Within HSE06 (partly with r2SCAN force constants) + T-matrix and Boltzmann transport, an antimony atom occupying a phosphorus lattice site in cubic boron monophosphide (charge state q = 0) (remark: the same calculation in r2SCAN missed its lab check) is found to have a critical defect concentration for a 10% drop in κ_L at room temperature of 1e+18 cm^-3 and a critical defect concentration for a 50% drop in κ_L at room temperature of 2.8e+19 cm^-3. The reaction In(CH3)3(g) → In(CH3)2* + CH3* (dissociative adsorption; In(CH3)2 goes to the P atom and CH3 to the In atom) at the two atoms of one dimer (bare In and bare P) on mixed-dimer (2×4) reconstruction of clean InP(001) (2.77 nm² simulation cell) was studied in transition-state theory on HSE06-D3(BJ)//r2SCAN+rVV10 (remark: r2SCAN+rVV10 missed its lab check on barriers), where its lg(r/s⁻¹) per free surface site, gas → TS, 1 Torr, 700 °C equals 4.0, its log₁₀ of the first-order rate constant for reaction from the adsorbed state, in s⁻¹, at 400 °C equals 10.1, its log₁₀ of the first-order rate constant for reaction from the adsorbed state, in s⁻¹, at 550 °C equals 10.5 and its log₁₀ of the first-order rate constant for reaction from the adsorbed state, in s⁻¹, at 700 °C equals 10.8. Within r2SCAN with a full core hole, an O atom (neighbours Ga at 1.83 Å (which has 4 O), Ga at 1.90 Å (5 O), Zn at 1.97 Å (4 O)) in low-density a-InGaZnO4 (ρ = 5.53 g/cm³) (pristine, quenched model 4, 1 eV broadening, energies calibrated against the measured ZnO peak) (remark: not checked against measurements; a learned potential made the glass) is found to have a σ_peak (O K-edge absorption, 1st of 2 peaks) of 1.36 Mb and a σ_abs at O K-edge peak 2 of 2 of 0.85 Mb. The boron interstitial in monoclinic hafnium dioxide (space group P2_1/c) (charge -2, spin 1/2, about C1 symmetry, nucleus: Hf with 7 O at 2.05 to 2.24 Å, 4.72 Å from the atom with the most spin) was studied in DD-PBE0 on HSE06 geometries (remark: hardly checked against measurements for such a metal; this charge is never the stable one; the orbital term is left out, and may be large; the isotropic part lacks core polarization), where its isotropic component of the ¹⁷⁷Hf hyperfine tensor equals 20.2 MHz and its axial hyperfine constant b of hafnium-177 with A∥ = a + 2b equals 1.36 MHz. Within PBE0-D3(BJ)//ωB97X-D3(BJ), the gas-phase dissociative ionization e⁻ + SiCl2(NH3) → SiCl(NH3)⁺ + Cl + 2 e⁻ (remark: not checked against measurements) is found to have a thermochemical threshold at 0 K of 10.67 eV. Within PBE0-D3(BJ), the gas-phase reaction [SiH2]2 → 2 SiH2 (remark: not checked against measurements) is found to have a ΔH_diss at 298 K of 282.6 kJ/mol and a ΔS_rxn at 298 K and 1 bar of 145 J/(mol K). gaseous RuCl3(OH) (name: trichloro(hydroxo)ruthenium) was studied in ωB97X-D3(BJ), where its zero point energy (ZPE) equals 0.503 eV, its harmonic wavenumber of the lowest-frequency vibration equals 104 1/cm and its highest harmonic vibrational frequency equals 3707 1/cm. a two-atom system of uncharged As and Ta in free space (lowest electronic state found, relative to the separated-atom limit) was studied in scalar-relativistic PBE0 (remark: not checked against measurements; lacks spin-orbit coupling, which matters here), where its E_int at R = 1.6 Å equals 10.28 eV, its E_int at R = 1.8 Å equals 0.968 eV, its E_int at R = 2 Å equals -2.669 eV and its E_int at R = 2.2 Å equals -3.566 eV. the post-reaction complex of the ligand exchange WBr5 + Si2H6 → WHBr4 + SiH3SiH2Br in the gas phase (multiplicity = 2) was studied in ωB97X-D3(BJ), where its W–Br separation for the bond that undergoes scission in the reaction equals 2.78 Å, its Mayer bond order of the reaction's scissile W–Br bond equals 0.39, its Si–H separation for the bond that undergoes scission in the reaction equals 2.59 Å, its Mayer bond order of the reaction's scissile Si–H bond equals 0.02, its separation of the tungsten and hydrogen atoms between which the reaction forms a bond equals 1.68 Å and its bond order (Mayer) of the W–H bond formed on going from reactants to products equals 0.87. Within LAK on r2SCAN geometries, bulk GaN (P63mc) in which tin occupies 2.78% of the gallium positions (impurity density 1.2×10²¹ cm⁻³) (non-SOC calculation, ordered array of neutral impurities, host at its undoped r2SCAN lattice constants) (remark: not checked against measurements) is found to have an E_F − E_C (undoped host with the same number of electrons in jellium) of 1.304 eV. Within r2SCAN+rVV10, monoclinic (P21/c) HfO2 in which Zr takes 75% of the metal sites by successively filling neighbouring metal planes normal to the a axis of the polar structure (Zr24Hf8O64 cell at its equilibrium lattice parameters) (remark: not checked against measurements) is found to have a mean electronic dielectric constant of 4.82. Within RPBE//rev-vdW-DF2, the bond scission of adsorbed SiCl2OH that gives SiCl2* and OH* on Si-terminated WSi2(112) with the tetragonal crystal structure (remark: not checked against measurements) is found to have a reaction energy relative to isolated adsorbed species, without coadsorbate interactions of -0.35 eV. a two-atom system of uncharged La and Tl in free space (lowest electronic state located, positive if the negative end points away from Tl) was studied in scalar-relativistic r2SCAN, where its dipole moment at R = 0.4 Å equals -4.48 D, its dipole moment at R = 0.45 Å equals -5.78 D, its dipole moment at R = 0.5 Å equals -5.32 D, its dipole moment at R = 0.6 Å equals -2.33 D, its dipole moment at R = 0.7 Å equals 0.06 D and its dipole moment at R = 0.8 Å equals 1.06 D. Within HISS, a silicon interstitial in β-trisilicon tetranitride (total spin moment of 0 μB in the -2 charge state and 1 μB in the -3 charge state) (remark: such barriers missed their lab check, and real ones can be far lower) is found to have an electron capture barrier from Marcus theory (initial charge state -2) of 0.06 eV and a Marcus barrier for hole capture in charge state -3 of 2.07 eV. A tin atom occupying a gallium lattice site in corundum-type gallia (+1 charge state, 1 × 10²⁰ defects per cm³, excluding scattering by free carriers, isotropic average) was studied in HSE06 (partly with r2SCAN force constants) + T-matrix and Boltzmann transport (remark: the same calculation in r2SCAN missed its lab check on dopants that give free carriers; the defect's scattering is probably a little low), where its lattice thermal conductivity at room temperature with defect scattering from force-constant changes only equals 14.3 W m-1 K-1. aqueous Si–N bond cleavage in Si(OH)2F-NHSiH3 (Si3N4 cluster model) by H2O with the assistance of H3PO4 (1 M etchant, 3 more waters treated explicitly, associative channel) was studied in ωB97M-V/C-PCM//B3LYP-D4 (remark: this method missed its lab check), where its Gibbs free energy change at 25 °C on going from the separated reactants to transition state 4 (breaking of the Si-N bond) equals 22.2 kJ/mol and its Gibbs free energy of the product complex relative to the separated reactants at 25 °C equals -18.8 kJ/mol. A zinc atom occupying a silicon lattice site in α-quartz silicon dioxide (total spin moment of 1 μB in the -1 charge state and 0 μB in the -2 charge state) was studied in HSE06 (remark: from an extrapolated curve; such barriers missed their lab check, and real ones can be far lower), where its classical h⁺ capture barrier (CCD curve crossing, q_initial = -2) equals 1.94 eV. oxygen vacancy in amorphous indium–zinc oxide (In:Zn atomic ratio 1:3) (independent structural model 3 with 153 atoms) was studied in HSE06 (relaxed in HSE06) (remark: a learned potential made the glass; not checked against measurements; the highest saddle's energy is only estimated), where its long-range migration barrier from the lowest-energy site, charge state +2 equals 1.66 eV. Within r²SCAN, w-ZnO:Be with Be at 25% of cation sites ((0001) film, biaxial strain ε = -1%, one quasi-random cation arrangement in a Zn36Be12O48 cell) (remark: not checked against measurements) is found to have an a of 3.067 Å and a c-axis lattice parameter of 5.034 Å. Within r2SCAN + transition-state theory with r2SCAN vibrations, Ru2Al3 (space group I4/mmm) (0.2 at.% excess Ru) (remark: this method missed its lab check on diffusion in compounds; a lower path may exist; uses lower magnetic states in which it wasn't relaxed) is found to have an activation energy for net-transport (non-tracer) diffusion of whole formula units along the c axis at 300 °C of 3.76 eV, a log10 of the mass-transport (not tracer) diffusion coefficient of whole formula units in cm²/s at 100 °C along the c axis of -52.3, a log10 of the mass-transport (not tracer) diffusion coefficient of whole formula units in cm²/s at 300 °C along the c axis of -34.5, a log10 of the mass-transport (not tracer) diffusion coefficient of whole formula units in cm²/s at 400 °C along the c axis of -29.6, a pre-exponential factor of the net-transport (non-tracer) diffusion coefficient of whole formula units along the c axis of 0.03 cm²/s and an activation volume of the effective mass-transport diffusion coefficient of complete formula units, non-tracer, ∥ c of 0.99 atomic volumes. Within RPBE on r2SCAN+rVV10 geometries, the clean Ni(111) surface is found to have a work function Φ of 4.91 eV. anatase TiO2 with 1 Ga for Ti and 1 interstitial H in 16 formula units (lowest arrangement found, stress-free, space group P1, the ideal anatase cell's axes a ≤ b) was studied in PBEsol (remark: not checked against measurements), where its lattice constant a equals 3.769 Å, its lattice parameter b equals 3.776 Å, its c-axis lattice constant equals 9.580 Å, its cell volume per formula unit equals 34.08 Å3 and its maximum absolute deviation of the lattice angles α, β, γ from 90° equals 0.1 °. H2O adsorbed on a full inhibitor layer of acetylacetone (enol) (bound by Hacac → C5H7O2* + ½ H2; 3.4 per nm²) on clean TiN (100) facet (1.78 nm² periodic slab model) was studied in transition-state theory on rev-vdW-DF2//r2SCAN+rVV10 (remark: r2SCAN+rVV10 missed its lab check on layers' densities and losses), where its k_B T² d ln k_des/dT for molecular desorption at 250 °C equals 0.90 eV, its 150 °C rate constant for desorption as the intact molecule, as log10(k/s⁻¹) equals 6.2, its 250 °C rate constant for desorption as the intact molecule, as log10(k/s⁻¹) equals 8.3, its 350 °C rate constant for desorption as the intact molecule, as log10(k/s⁻¹) equals 9.7 and its 450 °C rate constant for desorption as the intact molecule, as log10(k/s⁻¹) equals 10.6. Within PBEsol ΔSCF on r2SCAN geometries, a pair made of a vacant oxygen site and a gallium atom occupying a hafnium lattice site in ordered Hf0.5Zr0.5O2 (space group Pc) (polar orthorhombic phase, Hf and Zr in alternate (001) planes, charge +1, on the O site with 2 Hf at 2.04 to 2.14 Å and 1 Zr at 2.17 Å, atom: O with 1 Ga at 1.96 Å, 2 Zr at 2.20 to 2.33 Å and 1 Hf at 2.44 Å, 2.0 Å from the defect) (remark: such values missed their lab check) is found to have an O 1s XPS chemical shift vs. the equivalent site in the defect-free crystal of 0.19 eV and an O 1s XPS chemical shift vs. the mean of all oxygen sites in the defect-free crystal of 0.42 eV.